Pt3Nb (space group Pm-3m), +1% biaxial (001) strain at constant perpendicular cell length / r2SCAN+SOC / density of states within about 0.2 eV of the Fermi level 1.325 states/eV per atom / mean Fermi velocity 2.224 10⁵ m/s / energy relative to the unstrained cell 5.536 meV/atom / mean in-plane stress, positive in tension 5.486 GPa
Rb2In2PbSn (space group P4mm), +3.6% shear strain between [001] and [110] / HSE / energy relative to the unstrained cell 1.032 meV/atom / shear stress 0.254 GPa
Mg6HgO7 (space group Immm) / GGA-PBEsol (remark: without LO-TO splitting) / highest zone-center phonon 634 cm⁻¹
Ge2Sn4SiC (space group Amm2) / HSE / volume 24.9 Å³ per atom
monoclinic Cu2SiS3 (space group Cc), uniaxial strain ∥ [001]: +3.6%, transverse dimensions constant / r²SCAN (remark: without LO-TO splitting) / highest zone-center phonon 539 cm⁻¹
PbZr2GeS6Se2 (space group Cm), pressure: 6 GPa / PET-OMat-S+D3(BJ) (machine-learned potential) (remark: without LO-TO splitting) / highest zone-center phonon 505 cm⁻¹
Ga4NP3 (space group Amm2) / GGA-PBEsol / lowest optical phonon at the zone centre (negative if imaginary) 70.92 cm⁻¹
D1a Ni4W, uniaxial strain ∥ [100]: +2%, transverse dimensions constant / CHGNet 0.3.0 (machine-learned potential) (remark: without LO-TO splitting) / highest zone-center phonon 213 cm⁻¹